Computed values

With r2SCAN+rVV10, we obtain for YScSe3 (space group Fddd) a calculated band gap of 1.03 eV.